Formula & Case & Functional & ΔE$_{mix}$ vs. isostructural 2D HfZrSnSe$_{6}$ and 2D HfZrSnS$_{6}$ [meV/atom] \\
\hline
HfZrSnSe$_{2}$S$_{4}$ & two-dimensional crystal & PET-OMat-S (machine-learned potential) & -0.609 \\